First-principles data

Task: estimate the r²SCAN+rVV10 result for BaSn3S4 [Cmcm].
Answer: minimum Sn–S interatomic distance 2.56 Å and minimum Ba–S interatomic distance 3.11 Å

Task: estimate the r²SCAN+U+rVV10 result for MnAg₂TlBr₆ [R3].
Answer: minimum Mn–Br interatomic distance 2.70 Å, minimum Ag–Br interatomic distance 2.75 Å and minimum Tl–Br interatomic distance 3.15 Å

Q: What does r²SCAN+rVV10 give for C₆H₄Cl₅NSTe₂ [P-1]?
A: The minimum C–H interatomic distance is 1.08 Å, the minimum C–N interatomic distance is 1.33 Å, the nearest-neighbour spacing d(C–C) is 1.36 Å, the minimum C–S interatomic distance is 1.70 Å, the minimum N–Te interatomic distance is 1.96 Å and the minimum Te–Cl interatomic distance is 2.38 Å.

Task: estimate the r²SCAN+rVV10 result for AuAgRb₂Cl₆ [I4/mmm].
Answer: minimum Au–Cl interatomic distance 2.34 Å, minimum Ag–Cl interatomic distance 2.41 Å and minimum Rb–Cl interatomic distance 3.57 Å

Q: What does r2SCAN meta-GGA give for HfMg₂ [I4/mmm]?
A: The minimum Mg–Hf interatomic distance is 3.13 Å.

Task: estimate the r²SCAN+rVV10 result for SnCdSr₂Cl₈ [P2/m].
Answer: minimum Cd–Cl interatomic distance 2.63 Å, minimum Sn–Cl interatomic distance 2.79 Å and minimum Sr–Cl interatomic distance 2.86 Å

Task: estimate the r2SCAN meta-GGA result for Nb14MoRu [Cmmm].
Answer: minimum Nb–Mo interatomic distance 2.75 Å, minimum Nb–Ru interatomic distance 2.75 Å and nearest-neighbour spacing d(Nb–Nb) 2.83 Å

Task: estimate the r²SCAN+U result for AlCuRbF₆ [Pnma].
Answer: minimum Al–F interatomic distance 1.79 Å, minimum Cu–F interatomic distance 1.89 Å and minimum Rb–F interatomic distance 2.94 Å

Q: What does r2SCAN meta-GGA give for LaCo4Ga [P-6m2]?
A: The nearest-neighbour spacing d(Co–Co) is 2.42 Å, the minimum Co–Ga interatomic distance is 2.48 Å and the minimum La–Ga interatomic distance is 3.02 Å.

Task: estimate the r2SCAN meta-GGA result for AcCrOTe2 [C2/m].
Answer: minimum Cr–O interatomic distance 2.06 Å, minimum Ac–O interatomic distance 2.52 Å and minimum Cr–Te interatomic distance 2.75 Å

Q: What does r2SCAN meta-GGA give for Zn₂Ni₉Mo [P4/mmm]?
A: The minimum Ni–Zn interatomic distance is 2.48 Å, the nearest-neighbour spacing d(Ni–Ni) is 2.50 Å and the minimum Mo–Ni interatomic distance is 2.51 Å.

Q: What does r2SCAN meta-GGA give for La6PdAu2N [P21/c]?
A: The minimum La–N interatomic distance is 2.56 Å, the minimum La–Pd interatomic distance is 2.93 Å and the minimum La–Au interatomic distance is 3.10 Å.